Calculated properties

Mg2Sb2SeS3I2 in Cm, no. 8 by vdW-DF → mixing energy relative to MgSbSe2I and MgSbS2I in the C2/m structure 1.171 meV atom⁻¹
MgSbSeSI in C2/m, no. 12 by HSE (remark: doubtful: it includes the strain energy of another functional's geometry) → mixing energy relative to MgSbSe2I and MgSbS2I in the C2/m structure 3.500 meV atom⁻¹